Computed values

Calculations on Ti2CF2 MXene with r2SCAN+rVV10 yield a density of 4.36 g/cm^3, an energy above the convex hull of competing phases of -31 meV atom⁻¹, a cohesive energy of the solid of 6.30 eV/atom and an electronic DOS g(EF) of 0.39 per eV per atom.
With r2SCAN meta-GGA, we obtain for KSb(BO3)2 (space group R-3, No. 148) a density of 3.68 g/cm^3, an energy above the convex hull of competing phases of -16 meV atom⁻¹ and a cohesive energy of the solid of 5.50 eV/atom.
With r2SCAN+rVV10, we obtain for KSn4(PO4)3 (space group F-43c, No. 219) a density of 4.11 g/cm^3, an energy above the convex hull of competing phases of -18 meV atom⁻¹ and a cohesive energy of the solid of 5.11 eV/atom. As measured, KSn4(PO4)3 (R3c) has a density of 3.999 g/cm³ (X-ray density, X-ray diffraction).
Calculations on LiBaCl3 (space group Ama2, No. 40) with r2SCAN meta-GGA yield a density of 3.25 g/cm^3 and a cohesive energy of the solid of 4.07 eV/atom.
With r2SCAN meta-GGA, we obtain for Na2NiAs2 (space group Cmcm) a density of 4.05 g/cm^3, an energy above the convex hull of competing phases of 2 meV atom⁻¹, a cohesive energy of the solid of 2.98 eV/atom and an electronic DOS g(EF) of 0.18 per eV per atom.
With r2SCAN meta-GGA, we obtain for CsZnSb2 (space group P21/c, No. 14) a density of 4.82 g/cm^3, an energy above the convex hull of competing phases of 26 meV atom⁻¹ and a cohesive energy of the solid of 2.18 eV/atom.
With r2SCAN meta-GGA, we obtain for CaNiSi3 (space group P4mm, No. 99) a density of 3.76 g/cm^3, an energy above the convex hull of competing phases of 191 meV atom⁻¹, a cohesive energy of the solid of 4.46 eV/atom and an electronic DOS g(EF) of 0.41 per eV per atom.
With r2SCAN meta-GGA, we obtain for PbHfF6 (space group Cmme) a density of 7.44 g/cm^3, an energy above the convex hull of competing phases of -15 meV atom⁻¹ and a cohesive energy of the solid of 5.35 eV/atom.
With r2SCAN meta-GGA, we obtain for L12 NbRu3 (space group Pm-3m, No. 221) a density of 11.33 g/cm^3, an energy above the convex hull of competing phases of -34 meV atom⁻¹, a cohesive energy of the solid of 6.48 eV/atom and an electronic DOS g(EF) of 1.03 per eV per atom.
Calculations on cubic elpasolite Cs2KYF6 with r2SCAN+rVV10 yield a density of 4.11 g/cm^3, an energy above the convex hull of competing phases of -21 meV atom⁻¹ and a cohesive energy of the solid of 4.85 eV/atom.
Calculations on SrYbIn2Sn2 (space group P-6m2, No. 187) with DFT (PBE) yield a density of 6.50 g/cm^3, an energy above the convex hull of competing phases of 45 meV atom⁻¹, a cohesive energy of the solid of 2.82 eV/atom and an electronic DOS g(EF) of 0.24 per eV per atom.
With r2SCAN meta-GGA, we obtain for Mg3CuZn5 (space group P63/mcm, No. 193) a density of 5.48 g/cm^3, a cohesive energy of the solid of 2.00 eV/atom and an electronic DOS g(EF) of 0.281 per eV per atom.
With r2SCAN meta-GGA, we obtain for Nb2MoC3 (space group P63/mmc) a density of 8.07 g/cm^3, an energy above the convex hull of competing phases of 64 meV atom⁻¹, a cohesive energy of the solid of 7.31 eV/atom and an electronic DOS g(EF) of 0.30 per eV per atom.
With r2SCAN+rVV10, we obtain for Ag2SnBr6 (space group P-31m) a density of 5.43 g/cm^3, an energy above the convex hull of competing phases of 42 meV atom⁻¹ and a cohesive energy of the solid of 2.65 eV/atom.
Calculations on rubidium germanium iodide (RbGeI3) (space group P212121, No. 19) with r2SCAN+rVV10 yield a density of 4.69 g/cm^3, an energy above the convex hull of competing phases of -16 meV atom⁻¹ and a cohesive energy of the solid of 2.74 eV/atom.
With r2SCAN meta-GGA, we obtain for LaCuPb (space group P63mc, No. 186) a density of 8.91 g/cm^3, an energy above the convex hull of competing phases of 24 meV atom⁻¹, a cohesive energy of the solid of 4.08 eV/atom and an electronic DOS g(EF) of 0.10 per eV per atom.